Calculated properties

monoclinic Ga₆N₅Sb (Pm), neutral vacancy on the N sublattice (site 5 of 5), 24 atoms/cell by r2SCAN → mean outward shift of the defect site's first shell of neighbours -0.071 Å, largest shift of a host atom 0.291 Å